DFT results

When a Zr atom occupying a Ta lattice site (ZrTa) in Ta₂AlC in No. 194 is calculated with r2SCAN (remark: not checked against measurements), the solution energy (against bulk Zr and bulk Ta) is -0.41 eV.

We ran r2SCAN+rVV10 on rescaled r2SCAN geometries on interstitial P (Pᵢ) in CoSi in No. 198 (most stable site, P takes a site of Si and pushes that atom out, P next to 6 Co and 2 Si, one Si atom moved from its own site to a site of Co, host Co displaced off the lattice sites, P taken from P2 gas) (remark: not checked against measurements) and found that its solution energy (without zero-point energy) is 4.83 eV and its solution energy (with zero-point energy from r2SCAN) is 4.88 eV.

We ran RPBE on r2SCAN geometries on interstitial Rh in TiSi in Pnma (remark: not checked against measurements) and found that its solution energy (against bulk Rh) is 2.43 eV.

When interstitial Cl in V2AlC in P63/mmc (most stable site, Cl next to 3 Al and 2 V, Cl taken from HCl with release of H2) is calculated with r2SCAN+rVV10 on rescaled r2SCAN geometries (remark: not checked against measurements), the solution energy (without zero-point energy) is 4.05 eV and the solution energy (with zero-point energy from r2SCAN) is 4.06 eV.

When a Si atom occupying a Rh lattice site (SiRh) in RhAl in No. 221 is calculated with PBEsol on r2SCAN geometries (remark: not checked against measurements), the solution energy (against bulk Si and bulk Rh) is 3.37 eV.

When a W atom occupying a Mo lattice site (WMo) in Mo₃Si in No. 223 (rich limits set by the pure elements or spontaneous vacancies, ignoring other compounds) is calculated with optB86b-vdW on r2SCAN geometries (remark: not checked against measurements), the solution energy (Mo-rich, W from bulk W) is 0.34 eV and the solution energy (Si-rich, W from bulk W) is -0.07 eV.

When interstitial Ir in amorphous Ta₂O₅ (charge +3, Fermi level at mid-gap, mean over cells' lowest sites) is calculated with PBEsol on r2SCAN geometries (remark: not checked against measurements; a learned potential made the glass), the solution energy (against bulk Ir) is 2.27 eV and the solution energy (against a free Ir atom) is -6.10 eV.

When a-C:H (36% H) containing one added W atom (charge 0, mean over cells' lowest sites) is calculated with DD-PBE0 on r2SCAN geometries (remark: not checked against measurements; the glass is a bond-switching model; the glass settled further in some cells; an electronic state is unsure), the solution energy (against a free W atom) is -4.41 eV.

When a Ge atom occupying a N lattice site (GeN) in Nb₄N₃ in No. 139 (the lowest of the inequivalent sites) is calculated with optB86b-vdW on r2SCAN geometries (remark: not checked against measurements), the solution energy (against bulk Ge and N2) is 5.96 eV.

We ran RPBE on r2SCAN geometries on a Mn atom occupying an Al lattice site (MnAl) in Ni₂Al₃ in No. 164 (the lowest of the inequivalent sites) (remark: not checked against measurements) and found that its solution energy (against bulk Mn and bulk Al) is 1.22 eV.

When Si on Nb's site in NbAl3 in I4/mmm (rich limits set by the pure elements or spontaneous vacancies, ignoring other compounds) is calculated with RPBE on r2SCAN geometries (remark: not checked against measurements), the solution energy (Nb-rich, Si from bulk Si) is 3.76 eV and the solution energy (Al-rich, Si from bulk Si) is 2.09 eV.

When Ga on Al's site in Ru2Al3 in I4/mmm (the lowest of the inequivalent sites, rich limits set by the pure elements or spontaneous vacancies, ignoring other compounds) is calculated with RPBE on r2SCAN geometries (remark: not checked against measurements), the solution energy (Ru-rich, Ga from bulk Ga) is -0.51 eV and the solution energy (Al-rich, Ga from bulk Ga) is 0.61 eV.